| crystal | space group | functional | density of states at the Fermi energy [per eV per atom] |
|---|---|---|---|
| orthorhombic In₂Pd₂Ca₃ | Pbcm, no. 57 | r2SCAN meta-GGA | 0.42 |
| orthorhombic ordered Hf₀.₂₅Zr₀.₇₅Ru | Pmmm, no. 47 | r2SCAN meta-GGA | 0.22 |
| tetragonal MnSi₂ | P4/mmm, no. 123 | r2SCAN meta-GGA | 0.35 |
| Y3Cu | Immm | r2SCAN meta-GGA | 0.91 |